Task: estimate the r2SCAN with half a core hole result for an O atom (neighbours Ga at 1.90 Å (which has 4 O), Ga at 2.03 Å (5 O), In at 2.11 Å (4 O)) in amorphous InGaZnO4 (cooled at 3 K/ps) (defect-free, quenched sample 1, 1 eV broadening, energy scale calibrated to ZnO's measured peak) (remark: not checked against measurements; a learned potential made the glass).
Answer: peak cross-section of the O K-edge absorption (1st of 3 peaks) 0.88 Mb, peak cross-section of the O K-edge absorption (2nd of 3 peaks) 1.45 Mb and peak cross-section of the O K-edge absorption (3rd of 3 peaks) 1.04 Mb